Computed values

Within DFT (PBEsol), cubic SrLaCoH₆ in F4̄3m, #216 (remark: without LO-TO splitting) is found to have a maximum zone-center phonon frequency (no LO-TO splitting) of 1394 1/cm.
tetragonal CaMg₂Au₂ in I4/mmm, #139 was studied in DFT (r2SCAN), where its unit cell dimension a equals 4.241 Å and its lattice parameter c equals 12.36 Å.